DFT results

Q: What does TM give for Ti substituting for Hf in Hf4Co7Ge6 (space group Im-3m) (1 in 8) (remark: doubtful: it includes the strain energy of another functional's geometry)?
A: The substitution energy E_sub is 0.43 eV.

Task: estimate the DFT (r2SCAN) result for the (100) surface of Y5Bi4Se (space group I4/m) (9.7 Å film) (remark: doubtful).
Answer: density of states within about 0.2 eV of the Fermi energy 0.400 states/eV per atom